Q: What does PBEsol give for PbCs2ClBr5 in #107?
A: The volume per atom is 35.1 Å³/atom.

Q: What does MS-B86bl give for MgV4InN2 in P-6m2?
A: The volume per atom is 13.1 Å³/atom.